Simulation summary

HSE06@PBE run on wurtzite ZnS in P63mc, +1.5% biaxial strain in the (10-10) plane finished: computed band gap = 3.3 eV [experiment: unstrained ZnS (2H, P63mc): band gap = 3.91 eV (2 K, gap at Gamma)]
AM05 run on InBi (indium monobismuthide) in #71 finished: computed band gap = 0.0 eV
PBE+SOC run on rock-salt lanthanum monoarsenide, +4.5% biaxial strain in the (001) plane, other dimensions held finished: computed band gap = 0.0 eV
PBE run on SiCO₄ in #4, +1.6% biaxial strain in the (010) plane finished: computed band gap = 6.3 eV
r2SCANh run on YScBN₃ in #156 (remark: doubtful: the step to a band edge, which was taken from another method's bands, may not hold here) finished: computed band gap = 1.0 eV
LAK run on MoCoB in #62, +1% biaxial strain in the (010) plane finished: computed band gap = 0.0 eV
HSE06@PBE run on ordered Mo₀.₂₅W₀.₇₅S₀.₅Se₁.₅, 2D sheet, -1.5% biaxial strain in its plane finished: computed band gap = 2.1 eV
PBEsol run on YGaO3 in P63/mmc finished: computed band gap = 2.6 eV